FeCo (Fd3̄m, #227) was studied in r2SCAN meta-GGA, where its Fe 3d PDOS per atom integrated over occupied states equals 6.8, its E_F-referenced center of mass of the occupied Fe 3d partial DOS equals -2.89 eV, its Co 3d PDOS per atom integrated over occupied states equals 7.7 and its E_F-referenced center of mass of the occupied Co 3d partial DOS equals -3.21 eV.

Within r2SCAN meta-GGA, Pd2PtZn9 (P-1) is found to have a minimum Zn–Zn interatomic distance of 2.54 angstrom, a NN Pd–Zn separation of 2.55 angstrom and a NN Pt–Zn separation of 2.58 angstrom.

Within r2SCAN meta-GGA, Ti7P4 (C2/m) is found to have a bulk elastic modulus of 160 GPa.

Within r2SCAN+rVV10 shifted to the HSE06 gap, AgMg2AlTe4 (I-42m) is found to have a calculated absorption onset relative to the band gap of 0.11 eV, a threshold energy for direct absorption of 10 per micrometer of 3.40 eV, a direct-transition absorption coefficient α(589 nm) of 0.00 per μm and a photovoltaic efficiency limit of a 0.5 μm film from direct optical transitions of 7.4 %.

Sn₅TeSe₄ (I4, #79) was studied in HSE06 hybrid DFT, where its calculated minimum vertical gap between the valence and conduction bands equals 0.57 eV, its bandgap calculated with spin–orbit coupling (SOC) equals 0.36 eV and its calculated direct gap E_g,dir with spin-orbit coupling included equals 0.38 eV. As measured, SnSe0.8Te0.2 (alloy, Pnma) has an optical gap of 0.6 eV (298 K, Te content approximately 20%, near solubility limit).

Zn₃V₂TeO₁₀ (P2₁/c, #14) was studied in r2SCAN meta-GGA, where its mean Bader charge on zinc atoms equals 1.42 e, its mean Bader charge on vanadium atoms equals 2.28 e, its mean Bader charge on tellurium atoms equals 2.43 e and its mean Bader charge on oxygen atoms equals -1.13 e.

Ti₂AuSn (I4/mmm, #139) was studied in r2SCAN meta-GGA, where its Ti 3d PDOS per atom integrated over occupied states equals 3.0, its E_F-referenced center of mass of the occupied Ti 3d partial DOS equals -1.76 eV, its Au 5d PDOS per atom integrated over occupied states equals 9.5, its E_F-referenced center of mass of the occupied Au 5d partial DOS equals -5.42 eV, its Sn 5s PDOS per atom integrated over occupied states equals 1.4 and its E_F-referenced center of mass of the occupied Sn 5s partial DOS equals -8.34 eV.

RuP3O9 (P-1) was studied in r2SCAN meta-GGA, where its Ru 4d PDOS per atom integrated over occupied states equals 6.2, its occupied Ru 4d band center relative to the valence band maximum equals -2.24 eV, its P 3p PDOS per atom integrated over occupied states equals 1.0, its occupied P 3p band center relative to the valence band maximum equals -7.77 eV, its O 2p PDOS per atom integrated over occupied states equals 4.7 and its occupied O 2p band center relative to the valence band maximum equals -5.47 eV.

CaMgSc₄S₈ (R3m, #160) was studied in r2SCAN meta-GGA, where its mean Bader charge on calcium atoms equals 1.52 e, its mean Bader charge on magnesium atoms equals 1.71 e, its mean Bader charge on scandium atoms equals 1.90 e and its mean Bader charge on sulfur atoms equals -1.35 e.

Within r2SCAN meta-GGA, V₃Co₃Ga₂ (R3m, #160) is found to have a ⟨V_Bader⟩(V) of 10.5 Å3, a ⟨V_Bader⟩(Co) of 13.3 Å3 and a ⟨V_Bader⟩(Ga) of 13.3 Å3.

Within HSE06 hybrid DFT, Sr₂Au₂AsP (P6̄m2, #187) is found to have a calculated band-gap energy of 0.00 eV.

Within r2SCAN meta-GGA, PdPtZn2 (P4/mmm) is found to have a plasma energy ħω_p of 6.96 eV, an rms Fermi velocity ⟨v_F²⟩^(1/2) of 11.9 ×10⁵ m/s, a product of resistivity and mean free path of 12.5 ×10⁻¹⁶ Ω m², a min. plasma freq. of 5.98 eV, a ħω_p (max) of 8.59 eV and a product of resistivity and electron mean free path along the most favourable axis of 8.20 ×10⁻¹⁶ Ω m².